LaYO$_3$ (C2/m, monoclinic), (001) surface plane, 11.4 Å film; DFT (LDA); electron affinity χ 1.8 eV
SrNi$_2$As$_2$ (I4/mmm, tetragonal), P atom occupying an As lattice site (PAs), under +3% of biaxial strain in the (001) plane (on the ordered crystal's own axes), 25% P; DFT-PBE; unit-cell edge length a 4.279 Å; length of lattice vector c 9.952 Å; mean dopant-site bond length (CN = 4) 2.241 Å; relative variation of the volume per atom -2.004 %